First-principles data

V_N–Cl pair near the Si3N4/Al0.25Ga0.75N heterointerface on the polar faces, 1.2 Å into amorphous Si3N4 from interface 1 (metal-polar Al0.25Ga0.75N(0001)/Si3N4) by TASK (remark: one site in one model; a metastable level in HSE06; the same calculation in HSE06 missed its lab check) → trap energy ET − EV for the +2/+1 transition, with respect to the Al0.25Ga0.75N valence band 3.35 eV